Ag7Ge [Fm-3m], -0.5% biaxial strain in the (001) plane by GFN1-xTB (tight binding) => volume 18.6 A^3/atom
ScNbNi$_4$Al$_2$ [P$\bar{6}$m2] by GGA-PBEsol => E$_{form}$ -0.54 eV/atom
Sc2InSe [R3m] by GGA-PBEsol => E$_{form}$ -1.01 eV/atom
CsLaSTe [R3m], -2.4% (0001) biaxial strain by HSE => volume 36.5 A^3/atom